Calculated properties

[DFT-r2SCAN] Ti₅AlSiC₃ [R3m, no. 160]: density of states within about 0.2 eV of the Fermi level = 0.328 states/eV per atom
[WC] scandium monosulfide (ScS) [Fm3̄m, no. 225], in the LaS lattice: density of states within about 0.2 eV of the Fermi level = 0.947 states/eV per atom, mean Fermi velocity = 4.478 10⁵ m/s, shear modulus (Hill average) = 10.02 GPa, Young's modulus (Hill average) = 20.87 GPa, elastic constant C11 = 13.27 GPa, elastic constant C12 = 4.75 GPa
[DFT-PBE] SrBeTiPb2 [P4/nmm], +1.5% biaxial strain in the (001) plane (remark: doubtful): net magnetic moment = 0.28 μB/atom
[DFT-PBEsol] As, sheet, +2% uniaxial strain in its plane, at right angles to a shortest lattice vector: hole mass (harmonic mean over directions) = 0.059 m_e, energy relative to the unstrained cell = 0.520 meV/atom, uniaxial stress, positive in tension = 0.220 N/m